Computed values

Sr2OTe in P4/nmm
functional: HSEsol, of the electrons alone, at long wavelengths
refractive index anisotropy (Δn): 0.084
n: 2.086

Mg7Al22O40 in Cm
functional: r2SCAN0, of the electrons alone, at long wavelengths
refractive index anisotropy (Δn): 0.006
n: 1.676

Ba2CoSi2O7 in P-421m
functional: HSE06, on the structure from r2SCAN+U, of the electrons alone, at long wavelengths
refractive index anisotropy (Δn): 0.009
n: 1.698

Cs2HgSiTe4 in I-42m
functional: r2SCANh, of the electrons alone, at long wavelengths
refractive index anisotropy (Δn): 0.424
n: 2.377

BaAg2SiS4 in I-42m
functional: r2SCAN, of the electrons alone, at long wavelengths
refractive index anisotropy (Δn): 0.189
n: 2.397

MgMo2O6 in P21/c
functional: HSE06, of the electrons alone, at long wavelengths
refractive index anisotropy (Δn): 0.255
n: 2.429

Ca5Ta4O15 in P-3c1
functional: r2SCANh, of the electrons alone, at long wavelengths
refractive index anisotropy (Δn): 0.075
n: 2.015

Sr5V3O13 in P63/m
functional: HSE06, on the structure from r2SCAN, of the electrons alone, at long wavelengths
refractive index anisotropy (Δn): 0.022
n: 1.769

Ga2Si2O7 in C2/c
functional: r2SCAN, of the electrons alone, at long wavelengths
refractive index anisotropy (Δn): 0.052
n: 1.730

LaZrSbO6 in P312
functional: PBE0, of the electrons alone, at long wavelengths
refractive index anisotropy (Δn): 0.123
n: 1.910

mullite-type Bi2Al4O9
functional: HSE06, of the electrons alone, at long wavelengths
refractive index anisotropy (Δn): 0.082
n: 1.943

X2-scandium oxyorthosilicate
functional: PBE0, of the electrons alone, at long wavelengths
refractive index anisotropy (Δn): 0.023
n: 1.837
measured: refractive index 1.85 (at 589 nm, greatest principal value)